First-principles data

Task: estimate the r2SCAN meta-GGA result for perovskite SmTiO3 (remark: 4f moments left out; the magnetic order is undecided).
Answer: largest atomic moment 0.65 μB, magnetisation 0.20 T and lead of parallel spins over the best other order 7 meV per magnetic atom

Q: What does r2SCAN meta-GGA give for orthorhombic Co4ZnB4 (cobalt zinc boride) (space group Immm)?
A: The largest atomic moment is 0.96 μB, the magnetisation is 0.00 T, the size of the spin polarisation at Fermi level is 0.00 % and the lead of parallel spins over the best other order is -48 meV per magnetic atom.

Task: estimate the r2SCAN meta-GGA result for hexagonal intermetallic Ti3CoNi2Ga3 (space group P-62c).
Answer: largest atomic moment 0.99 μB, magnetisation 0.00 T, size of the spin polarisation at Fermi level 0.00 % and lead of parallel spins over the best other order -19.6 meV per magnetic atom

Q: What does r2SCAN+U give for tetragonal Mg32BeV7O40 (magnesium beryllium vanadium oxide) (space group P4/m) (remark: the magnetic order is undecided)?
A: The largest atomic moment is 2.23 μB, the magnetisation is 0.05 T and the lead of parallel spins over the best other order is -37 meV per magnetic atom.

Task: estimate the HSE06 hybrid DFT result for tetragonal Li2CaGd4Mg4Si4O16F8 (space group I4122) (remark: the magnetic order is undecided).
Answer: largest atomic moment 6.89 μB, magnetisation 0.00 T and lead of parallel spins over the best other order 0.0 meV per magnetic atom

Task: estimate the r2SCAN meta-GGA result for monoclinic intermetallic MnPd5Hg2 (space group C2/m).
Answer: largest atomic moment 4.23 μB, magnetisation 0.42 T, size of the spin polarisation at Fermi level 11 % and lead of parallel spins over the best other order 14 meV per magnetic atom

Task: estimate the r2SCAN meta-GGA result for rhombohedral Y2ZnSbBr (space group R-3m) (remark: the magnetic order is undecided).
Answer: largest atomic moment 0.06 μB, magnetisation 0.02 T and size of the spin polarisation at Fermi level 23 %

Task: estimate the r2SCAN meta-GGA result for trigonal KCr24S36 (potassium chromium sulfide) (space group P-3m1) (remark: the magnetic order is undecided).
Answer: largest atomic moment 2.73 μB, magnetisation 0.33 T, size of the spin polarisation at Fermi level 100 % and lead of parallel spins over the best other order -10 meV per magnetic atom

Task: estimate the r2SCAN meta-GGA result for HfMnIr2 (space group Fm-3m).
Answer: largest atomic moment 4.09 μB, magnetisation 0.92 T, size of the spin polarisation at Fermi level 78 % and lead of parallel spins over the best other order 76 meV per magnetic atom

Q: What does r2SCAN meta-GGA give for trigonal Ti7V2Sn2C7N (space group P3m1) (remark: the magnetic order is undecided)?
A: The largest atomic moment is 0.37 μB, the magnetisation is 0.05 T, the size of the spin polarisation at Fermi level is 7 % and the lead of parallel spins over the best other order is 0.0 meV per magnetic atom.

Q: What does r2SCAN meta-GGA give for tetragonal Gd4Cr4SiO20 (space group I41/a) (remark: the magnetic order is undecided)?
A: The largest atomic moment is 6.88 μB, the magnetisation is 0.00 T and the lead of parallel spins over the best other order is -1 meV per magnetic atom.

Task: estimate the r2SCAN meta-GGA result for orthorhombic FeAlCrO4 (iron aluminum chromium oxide) (space group Imma).
Answer: largest atomic moment 3.22 μB, magnetisation 0.17 T and lead of parallel spins over the best other order -52 meV per magnetic atom